Calculated properties

baddeleyite-type hafnium dioxide, $\mathrm{Sc_{Hf}}$ defect by HSE06 (remark: the host may rearrange around Sc_Hf(+1); shallow levels aren't counted) -> highest stable charge 1 e
wurtzite GaN in P63mc, Cd on Ga's site next to interstitial F by HSE06 (remark: Cd_Ga–F_i(+1) can rearrange into a lower defect; Cd_Ga–F_i can rearrange into a lower defect; shallow levels aren't counted) -> highest stable charge 1 e